With rev-vdW-DF2, we obtain for the CH3CCH + O → CH2CCH + OH reaction with all species adsorbed on Ir(100) a C-H distance in the transition state (breaking bond) of 1.47 Å, a H-O distance in the transition state (forming bond) of 1.16 Å, a magnitude of the transition state's imaginary frequency (rigid slab) of 1267 cm-1, a net Bader charge on the adsorbate in the transition state of -0.87 e and a zero-point correction to the forward barrier of -0.16 eV.